DFT results

[SevenNet-0 (machine-learned potential)] HfZr2VN4 (Pmmm, no. 47): formation energy = -1.48 eV/atom
[PET-MAD-S 1.6 (machine-learned potential)] LaMg6Al2 (P4/mmm, no. 123): formation energy = -0.17 eV/atom
[r²SCAN] CsRbThPbS4 (P2/m, no. 10): formation energy = -1.66 eV/atom
[r²SCAN+D3(BJ)] LaYGaZn (F-43m): formation energy = -0.52 eV/atom
[SCAN+rVV10] IrNiCu4 (P4/mmm, no. 123): formation energy = 0.11 eV/atom
[optB88-vdW] InGeSb (P213, no. 198) (remark: doubtful: it includes the strain energy of another functional's geometry): formation energy = 0.21 eV/atom
[PBEsol] TlInBr3 (R3): formation energy = -0.89 eV/atom
[PBEsol] Hg3Se2Te (P3m1): formation energy = -0.20 eV/atom